First-principles data

At the MS1 level, a BiSe3Sn(010) slab (P21/m) (4.0 Å film) (remark: doubtful: the gap is so narrow that the bands may be crossed or inverted) shows a calculated VBM–CBM gap of 0.10 eV.

According to DFT-PBEsol, a zinc-on-gold substitution (Zn_{Au}) (next to 6 Al and 3 Sc) in AlAuSc (P-62c) (1 in 12) has a density of states within about 0.4 eV of the Fermi energy of 0.426 states/eV per atom.